First-principles data

MgO [Fm-3m], Ga on Mg's site next to a vacancy of Mg, charge 0, spin 1/2, about Cs symmetry, nucleus: Mg with 6 O at 2.01 to 2.23 Å, 2.23 Å from the atom with the most spin
functional: DD-PBE0 on HSE06 geometries
remark: HSE06, which gave the structure, may spread the hole too far
²⁵Mg nuclear quadrupole coupling constant: 6.83 MHz
integrated spin magnetization in the atom's Voronoi volume: 0.010 electrons